First-principles data

| Crystal | Case | Functional | Remark | Result |
|---|---|---|---|---|
| rearranged, initially bare monoclinic HfO2(001) surface at an adsorbed HBr coverage of 11.4 nm⁻² | 1.05 nm² cell | r2SCAN+rVV10 | a rebuilt layer, which a real surface needn't reach | mean net atomic charge (Bader) before modification, surface Hf that gains 1 added Br neighbors 2.65 e; mean QTAIM (Bader) atomic charge of surface Hf in the modified surface, 1 added Br attached 2.72 e; average initial length of the Hf–O back bonds left unbroken by the modification, for surface Hf atoms that bond to 1 added Br 2.087 Å; final mean length of surviving Hf–O back bonds at surface Hf coordinated by 1 added Br 2.131 Å |
| AlN(10-10), with one NH2 on each top Al and one H on each top N, after adsorbing 6.5 HF per nm² | 0.93 nm² cell | r2SCAN+rVV10 | - | mean net atomic charge (Bader) before modification, surface Al that gains 1 added F neighbors 2.51 e; mean QTAIM (Bader) atomic charge of surface Al in the modified surface, 1 added F attached 2.53 e; average initial length of the Al–N back bonds left unbroken by the modification, for surface Al atoms that bond to 1 added F 1.898 Å; final mean length of surviving Al–N back bonds at surface Al coordinated by 1 added F 1.882 Å |
| initially clean NiAl(110) after adsorption of 1.1 O atoms per nm² | 0.92 nm² cell | r2SCAN+rVV10 | - | mean net atomic charge (Bader) before modification, surface Al that gains 1 added O neighbors 1.51 e; mean QTAIM (Bader) atomic charge of surface Al in the modified surface, 1 added O attached 1.90 e; average initial length of the Al–Ni back bonds left unbroken by the modification, for surface Al atoms that bond to 1 added O 2.508 Å; final mean length of surviving Al–Ni back bonds at surface Al coordinated by 1 added O 2.562 Å |
| rearranged configuration of the OH-covered amorphous InGaZnO4 surface after exchange of 6.9 OH groups per nm² for Cl | 1.16 nm² cell | r2SCAN+rVV10 | a rebuilt layer, which a real surface needn't reach; one patch of a glass that a learned potential made | mean net atomic charge (Bader) before modification, surface Zn that gains 2 added Cl neighbors 1.34 e; mean QTAIM (Bader) atomic charge of surface Zn in the modified surface, 2 added Cl attached 1.30 e; average initial length of the Zn–O back bonds left unbroken by the modification, for surface Zn atoms that bond to 2 added Cl 1.993 Å; final mean length of surviving Zn–O back bonds at surface Zn coordinated by 2 added Cl 1.987 Å |
| initially bare MgO(100), after replacing 5.7 O per nm² by 2 F each | 1.41 nm² cell | r2SCAN+rVV10 | a rebuilt layer, which a real surface needn't reach | average Bader charge before modification on lifted surface Mg bonded to 4 added F 1.74 e; average Bader charge after modification on lifted surface Mg bonded to 4 added F 1.77 e |
| bare buckled-dimer Si(100), p(2×2) cell, following HCl adsorption to 5.1 × 10¹⁴ molecules cm⁻² | 1.18 nm² cell | r2SCAN+rVV10 | a rebuilt layer, which a real surface needn't reach | mean net atomic charge (Bader) before modification, surface Si that gains 1 added Cl neighbors -0.01 e; mean QTAIM (Bader) atomic charge of surface Si in the modified surface, 1 added Cl attached 0.71 e; average backbond length to Si before the modification for surface Si bound to 1 of the added Cl (intact backbonds only) 2.352 Å; final mean length of surviving Si–Si back bonds at surface Si coordinated by 1 added Cl 2.378 Å |
| OH-bearing a-Al2O3 + 7.2 HCl(ads)/nm² in a rearranged geometry | 1.11 nm² cell | r2SCAN+rVV10 | a rebuilt layer, which a real surface needn't reach; one patch of a glass that a learned potential made | mean net atomic charge (Bader) before modification, surface Al that gains 1 added Cl neighbors 2.58 e; mean QTAIM (Bader) atomic charge of surface Al in the modified surface, 1 added Cl attached 2.58 e; average initial length of the Al–O back bonds left unbroken by the modification, for surface Al atoms that bond to 1 added Cl 1.777 Å; final mean length of surviving Al–O back bonds at surface Al coordinated by 1 added Cl 1.837 Å |
| Br-adsorbed Cu(100) (θ = 11.8 Br/nm², initially adsorbate-free surface) | 1.01 nm² cell | r2SCAN+rVV10 | a rebuilt layer, which a real surface needn't reach | average Bader charge before modification on lifted surface Cu bonded to 3 added Br -0.02 e; average Bader charge after modification on lifted surface Cu bonded to 3 added Br 0.60 e; mean length before the modification step of the back bonds to copper that remain intact, at a lifted surface copper atom bonded to 3 of the added bromine atoms 2.517 Å; final (post-modification) average length of the surviving Cu–Cu back bonds of a lifted surface Cu that has gained 3 Br from the added atoms 2.550 Å |
| a rearranged form of fluorinated β-Ga2O3(010), with terminal F and bridging F, after replacing 1.5 O per nm² by 2 F each | 1.37 nm² cell | r2SCAN+rVV10 | - | mean net atomic charge (Bader) before modification, surface Ga that gains 1 added F neighbors 2.05 e; mean QTAIM (Bader) atomic charge of surface Ga in the modified surface, 1 added F attached 2.10 e; average length of intact back bonds to F and O before modification, for surface Ga that bonds to 1 added F 1.957 Å; post-modification mean length of intact back-bonds to F and O at surface Ga sites with 1 added F 1.958 Å |
| initially bare anatase TiO2(101), after replacing 5.2 O per nm² by 2 Cl each | 1.16 nm² cell | r2SCAN+rVV10 | - | mean net atomic charge (Bader) before modification, surface Ti that gains 1 added Cl neighbors 2.34 e; mean QTAIM (Bader) atomic charge of surface Ti in the modified surface, 1 added Cl attached 2.32 e; average initial length of the Ti–O back bonds left unbroken by the modification, for surface Ti atoms that bond to 1 added Cl 1.999 Å; final mean length of surviving Ti–O back bonds at surface Ti coordinated by 1 added Cl 1.927 Å |
| rearranged form of α-cristobalite SiO2(101) with NH2, after replacing 0.6 NH2 per nm² by Cl | 1.63 nm² cell | r2SCAN+rVV10 | the surface is metastable, as it has a lower form | mean net atomic charge (Bader) before modification, surface Si that gains 1 added Cl neighbors 3.33 e; mean QTAIM (Bader) atomic charge of surface Si in the modified surface, 1 added Cl attached 3.30 e; average initial length of the Si–O back bonds left unbroken by the modification, for surface Si atoms that bond to 1 added Cl 1.623 Å; final mean length of surviving Si–O back bonds at surface Si coordinated by 1 added Cl 1.608 Å |
| initially bare Si0.5Ge0.5(100), with buckled dimers (p(2×2)), after adsorbing 0.8 HCl per nm² | 1.23 nm² cell | r2SCAN+rVV10 | one random arrangement of the alloy | mean net atomic charge (Bader) before modification, surface Ge that gains 1 added H neighbors -0.03 e; mean QTAIM (Bader) atomic charge of surface Ge in the modified surface, 1 added H attached 0.12 e; average initial length of the Ge–Si back bonds left unbroken by the modification, for surface Ge atoms that bond to 1 added H 2.468 Å; final mean length of surviving Ge–Si back bonds at surface Ge coordinated by 1 added H 2.425 Å |
| reconstructed clean β-Si3N4(0001) surface after replacement of 1.3 N atoms per nm² with 3 Cl each | 1.50 nm² cell | r2SCAN+rVV10 | a rebuilt layer, which a real surface needn't reach | mean net atomic charge (Bader) before modification, surface Si that gains 1 added Cl neighbors 3.09 e; mean QTAIM (Bader) atomic charge of surface Si in the modified surface, 1 added Cl attached 3.16 e; average initial length of the Si–N back bonds left unbroken by the modification, for surface Si atoms that bond to 1 added Cl 1.771 Å; final mean length of surviving Si–N back bonds at surface Si coordinated by 1 added Cl 1.728 Å |